First-principles data

Within PBEsol, trigonal CoBi2O6 [P-31m] (+2.4% [0001] uniaxial strain, lateral dimensions fixed) (remark: doubtful: the cells may be in different spin or electronic states, so their differences needn't come from the stated change; without LO-TO splitting) is found to have a highest Γ-point phonon frequency of 476 cm-1.
monoclinic Zn2ZrO4 [C2/m] was studied in PBEsol (remark: without LO-TO splitting), where its highest Γ-point phonon frequency equals 715 cm-1.
Within SOGGA, ScHfSb [P4/nmm] is found to have a density of electronic states g(E) within roughly 0.2 eV on either side of the Fermi level of 0.834 states/eV per atom.
Within HSE06, rhombohedral CsK2InCl6 [R3] (ε_biax = +2% in the (0001) plane) is found to have a theoretical minimum direct band gap of 5.346 eV.